DFT results

compound	space group	case	theory	result
Co2HfSi2	I4/mmm	-1% biaxial strain in the (110) plane	GGA-PBEsol	mean density of states in a window of roughly ±0.2 eV centred on E_F 0.512 states/eV per atom; E_strained − E_unstrained 3.646 meV/atom; average in-plane stress (tensile positive) -4.493 GPa
CuRh₂Nb	Fm3̄m	-	r²SCAN+D3(BJ)	mean density of states in a window of roughly ±0.2 eV centred on E_F 0.254 states/eV per atom; average Fermi velocity 4.827 10⁵ m/s
Zr₂MgN	R3m	-	HSE	mean density of states in a window of roughly ±0.2 eV centred on E_F 0.446 states/eV per atom; average Fermi velocity 4.193 10⁵ m/s
In₂CdSrGe	I4mm	-	LDA	mean density of states in a window of roughly ±0.2 eV centred on E_F 0.301 states/eV per atom
IrLaSiC	P4/nmm	-	LDA	mean density of states in a window of roughly ±0.2 eV centred on E_F 0.187 states/eV per atom
WHfO₄	Cmmm	-	HSE	mean density of states in a window of roughly ±0.2 eV centred on E_F 0.304 states/eV per atom
Hf4Mn	I4/m	on the lattice of Ta4Mn	LDA	mean density of states in a window of roughly ±0.2 eV centred on E_F 0.934 states/eV per atom
LaPd2Ag3	P6/mmm	-	r²SCAN+rVV10	mean density of states in a window of roughly ±0.2 eV centred on E_F 0.292 states/eV per atom
WMo3N4	P-3m1	-	GGA-PBEsol	mean density of states in a window of roughly ±0.2 eV centred on E_F 0.362 states/eV per atom; G_VRH 231.1 GPa; Hill-averaged Young's modulus 579.0 GPa; C11 659.5 GPa; C12 234.2 GPa; C13 229.8 GPa
NiRhMo₂	Pmmm	-	HSE	mean density of states in a window of roughly ±0.2 eV centred on E_F 0.479 states/eV per atom; average Fermi velocity 5.419 10⁵ m/s
AlFeMnW	F4̄3m	-1% isotropic strain within the (001) plane	r²SCAN+rVV10	mean density of states in a window of roughly ±0.2 eV centred on E_F 0.145 states/eV per atom; E_strained − E_unstrained 4.189 meV/atom; average in-plane stress (tensile positive) -5.534 GPa
GaNi₂Si	P4/mmm	-	MS2	mean density of states in a window of roughly ±0.2 eV centred on E_F 0.242 states/eV per atom; average Fermi velocity 7.965 10⁵ m/s
ZnAgPd₂	P4/mmm	-	BLYP	mean density of states in a window of roughly ±0.2 eV centred on E_F 0.240 states/eV per atom
BaMgSi	P4/nmm	-	HSE	mean density of states in a window of roughly ±0.2 eV centred on E_F 0.077 states/eV per atom
ordered GaTe₀.₅Se₀.₅	R3̄m	[112̄0]–[11̄00] shear strain: +1.5%	LDA	mean density of states in a window of roughly ±0.2 eV centred on E_F 0.401 states/eV per atom; average Fermi velocity 9.552 10⁵ m/s
GaZnPdBa	R3m	-	LDA	mean density of states in a window of roughly ±0.2 eV centred on E_F 0.538 states/eV per atom; average Fermi velocity 5.504 10⁵ m/s